| Crystal | Space group | Case | Functional | Remark | Result |
|---|---|---|---|---|---|
| Ba3Zr2O7 | I4/mmm, No. 139 | - | PBEsol | - | electron effective mass m* 0.51 m_0 |
| BaSrPb2O6 | Pmma, No. 51 | Pmma-type order, 33% pairs of dissimilar atoms | r2SCAN | - | energy relative to the Imm2 ordering 1.916 meV atom⁻¹ |
| ScGaN2 | P3m1, No. 156 | - | GW (G0W0@PBE) | - | calculated E_g^dir 3.024 eV |
| WMoO6 | Fm-3m, No. 225 | +2.4% (001) biaxial strain | PBE | - | atomic volume 14.6 Å³/atom |
| Si2CGe | P-4m2 | +2% uniaxial strain along [110], other dimensions held | PBEsol | - | ΔE vs. the undeformed cell 3.646 meV atom⁻¹; axial stress under uniaxial loading (tensile positive) 4.152 GPa |
| Cd2Zn2S3Te | P3m1, No. 156 | - | PBE | - | B_0 51 GPa |
| α-NaOH | Cmcm, No. 63 | - | AM05 | - | isotropic aggregate V_S 2.826 km/s; θ_D from elastic constants 419.6 K |
| CoNiCu | Imm2, No. 44 | - | SevenNet-l3i5 (machine-learned potential) | without LO-TO splitting | highest phonon wavenumber at q = 0 (without LO–TO splitting) 263 cm-1 |
| Ge2S3Se | P3m1 | - | MACE-MPA-0+D3(BJ) (machine-learned potential) | - | formation enthalpy -0.30 eV per atom |
| K3RbSeTe4 | Ima2 | - | MACE-MPA-0 (machine-learned potential) | - | formation enthalpy -0.58 eV per atom |
| Ga2AlP3 | P3m1, No. 156 | -1% (0001) biaxial strain | HSE06@PBE | - | calculated E_g^dir 2.975 eV |
| VWO5 | I4mm, No. 107 | - | PBEsol | - | theoretical density 4.553 g/cm^3; average nearest-neighbor distance 1.811 Å; unit-cell parameter a 5.074 Å; lattice parameter c 8.918 Å; avg. NN distance at the V site (5 neighbors) 1.816 Å |